InAlP2 (P3m1) / PBEsol / mean electron mass 0.30 electron masses
AsSbI6 (R3) / PBEsol+D3(BJ) (remark: doubtful) / mean electron mass 0.48 electron masses
K2PdCl4 (P4/mmm) / LDA / mean electron mass 0.93 electron masses
Hf3ZrS8 (P-3m1) / revPBE / mean electron mass 0.57 electron masses
Ga4TeSe3 (Cm) / PBE+D3(BJ) / mean electron mass 0.11 electron masses
HfSSe (P3m1), sheet, 2 layers / LDA / mean electron mass 0.35 electron masses
Be3ZnSSe3 (R3m) / PBE / mean electron mass 0.42 electron masses
Lu2Zr2O7 pyrochlore / PBEsol / mean electron mass 0.55 electron masses
Ag10SbPS8 (Cm) / r2SCAN / mean electron mass 0.31 electron masses
RbNaS3 (Cmc21) / optB88-vdW / mean electron mass 0.56 electron masses
InTe (P-6m2), nanosheet, 1L nanosheet / r2SCAN+D3(BJ) (remark: doubtful) / mean electron mass 0.34 electron masses
PbSnBr4 (C2/m) / WC / mean electron mass 0.43 electron masses